When Sr3Ga3Sn2TaO14 (P321) is calculated with DFT-HSE06, the enthalpy of formation is -2.31 eV per atom.